Calculated properties

Bi2InTaO7 in Imma by r2SCAN → electrons per atom (filled shells, Bi 6s) 1.8, band centre from the valence band top (filled shells, Bi 6s) -8.38 eV, electrons per atom (filled shells, Bi 6p) 1.2, band centre from the valence band top (filled shells, Bi 6p) -3.81 eV, electrons per atom (filled shells, In 5s) 0.5, band centre from the valence band top (filled shells, In 5s) -4.91 eV
TlAg2TaS4 in Ama2 by r2SCAN+rVV10 → electrons per atom (filled shells, Tl 6s) 2.0, band centre from the valence band top (filled shells, Tl 6s) -4.60 eV, electrons per atom (filled shells, Tl 6p) 0.8, electrons per atom (filled shells, Ag 4d) 9.7, band centre from the valence band top (filled shells, Ag 4d) -3.64 eV, electrons per atom (filled shells, Ta 5d) 3.8
Ca2Rh4Sb3As in P-4m2 by r2SCAN → electrons per atom (filled shells, As 4s) 1.7, band centre from the Fermi level (filled shells, As 4s) -11.64 eV, electrons per atom (filled shells, As 4p) 3.7, band centre from the Fermi level (filled shells, As 4p) -4.02 eV
Ag1 O6 Sc1 Se2 in Pnma by r2SCAN → electrons per atom (filled shells, Ag 4d) 10, band centre from the valence band top (filled shells, Ag 4d) -0.88 eV, electrons per atom (filled shells, Sc 3d) 1.2, band centre from the valence band top (filled shells, Sc 3d) -3.51 eV, electrons per atom (filled shells, Se 4p) 2.1, band centre from the valence band top (filled shells, Se 4p) -5.02 eV
Ca2 Ge2 Rh1 Ru1 in P-4m2 by r2SCAN → electrons per atom (filled shells, Ge 4p) 3.3, band centre from the Fermi level (filled shells, Ge 4p) -3.21 eV
As2 Fe1 V1 in Pmc21 by r2SCAN → electrons per atom (filled shells, V 3d) 3.9, band centre from the Fermi level (filled shells, V 3d) -1.97 eV, electrons per atom (filled shells, Fe 3d) 6.7, band centre from the Fermi level (filled shells, Fe 3d) -2.84 eV, electrons per atom (filled shells, As 4s) 1.7, band centre from the Fermi level (filled shells, As 4s) -11.60 eV
Ba1 Ca1 Ga4 O8 in P-31m by r2SCAN → electrons per atom (filled shells, O 2p) 5.1, band centre from the valence band top (filled shells, O 2p) -1.92 eV
Ba4 La1 Se5 in I4/mmm by r2SCAN+rVV10 → electrons per atom (filled shells, Ba 5p) 6.0, band centre from the Fermi level (filled shells, Ba 5p) -14.24 eV, electrons per atom (filled shells, La 5d) 2.0, electrons per atom (filled shells, La 4f) 0.2, band centre from the Fermi level (filled shells, La 4f) -2.69 eV, electrons per atom (filled shells, Se 4p) 5.3
P5 Sc6 in C2/m by r2SCAN → electrons per atom (filled shells, Sc 3d) 1.8, band centre from the Fermi level (filled shells, Sc 3d) -2.55 eV, electrons per atom (filled shells, P 3p) 4.1, band centre from the Fermi level (filled shells, P 3p) -3.07 eV
La3ZnGa in Cmcm by r2SCAN → electrons per atom (filled shells, La 5d) 2.4, band centre from the Fermi level (filled shells, La 5d) -1.42 eV, electrons per atom (filled shells, La 4f) 0.1, band centre from the Fermi level (filled shells, La 4f) -0.84 eV, electrons per atom (filled shells, Zn 3d) 9.9, band centre from the Fermi level (filled shells, Zn 3d) -7.27 eV
Cs4YAc3O8 in R-3m by r2SCAN → electrons per atom (filled shells, Ac 5f) 0.5, band centre from the valence band top (filled shells, Ac 5f) -1.16 eV, electrons per atom (filled shells, O 2p) 4.9, band centre from the valence band top (filled shells, O 2p) -1.16 eV
Ga6 In1 Mg12 in R-3 by r2SCAN → electrons per atom (filled shells, In 5s) 1.6, band centre from the Fermi level (filled shells, In 5s) -5.88 eV, electrons per atom (filled shells, In 5p) 3.6, band centre from the Fermi level (filled shells, In 5p) -2.59 eV, electrons per atom (filled shells, Ga 4s) 1.6, band centre from the Fermi level (filled shells, Ga 4s) -5.89 eV